First-principles data

According to r2SCAN, Sc4Y3S8 [C2/m] has an average partial charge on yttrium by Bader partitioning of 1.83 e, an average partial charge on scandium by Bader partitioning of 1.70 e and an average partial charge on sulfur by Bader partitioning of -1.53 e.

According to r²SCAN+rVV10, Mn3Sb4N4H10O2S8 [P-1] has an effective mass of electrons at an angle of 8° to the crystallographic a axis of 0.31 m0, a conduction-band effective mass 13° off the ac-plane normal of 2.9 m0 and an out-of-plane (⊥ ab) electron effective mass m* of 41 m0.

According to r2SCAN, MgLa2Ge2 [P4/mbm] has a plasma frequency of 2.26 eV, a root-mean-square Fermi velocity of 3.90 ×10⁵ m/s, a ρ_0 × λ of 38.5 ×10⁻¹⁶ Ω m², a minimum unscreened plasma frequency of 2.14 eV, a maximum plasma frequency of 2.48 eV and a figure of merit ρλ along the optimal transport axis of 33.5 ×10⁻¹⁶ Ω m².

According to r²SCAN+rVV10 shifted to the HSE06 gap, C16H11BrO2 [P-1] has a n(0) of 1.87, a high-frequency dielectric constant ε_∞ of 3.48, an index of refraction at 589 nm of 1.94, a static electronic birefringence of 0.246, a birefringence Δn at 589 nm of 0.287 and an Abbe value of 16.

According to r²SCAN+rVV10 shifted to the HSE06 gap, RhLa6Cl11 [C2/m] has a refractive index at 589 nm in a direction 41° from the a axis of 1.92, a n at 589 nm along the indicatrix axis 47° from the crystallographic c axis of 2.17 and a real part of the refractive index for E ∥ b at 589 nm of 2.66.

At the r2SCAN level, Ti3MnCo2 [P4/mmm] shows an unsigned quadrupole coupling constant (QCC) of Co of 15.5 MHz and a highest NQR transition frequency for Co of 3.33 MHz.

According to r²SCAN+rVV10, C19H11F3FeO4 [P-1] has an energy above the hull (EAH) of 298 meV/atom, a cohesive energy E_c of 5.38 eV per atom and a crystallographic density D_x of 1.71 g/cm³.

At the r2SCAN level, IrRuV2 [P2_1/m] shows a net magnetization of 0.12 T and a Fermi-level spin polarization of -34 %.

According to r2SCAN, Ta2VRu5 [Pbam] has a Ta 5d projected DOS at the Fermi level (states/eV per Ta atom) of 0.17, a V 3d projected DOS at the Fermi level (states/eV per V atom) of 0.32 and a Ru 4d projected DOS at the Fermi level (states/eV per Ru atom) of 0.36.

At the r²SCAN+rVV10 level, NaBa4Ge3S10Cl [P63] shows a ΔE_f of -1.56 eV per atom.

According to HSE06, NpCaRb2Te4 [P2/m] has a calculated bandgap energy of 1.13 eV.

According to r²SCAN+rVV10 shifted to the HSE06 gap, C24H24MnN6O10 [P-1] has a refractive index at 589 nm in a direction 17° from the a axis of 1.55, a refractive index at 589 nm for light polarized at 39° to b of 1.85 and a n at 589 nm along the indicatrix axis 22° from the crystallographic c axis of 1.91.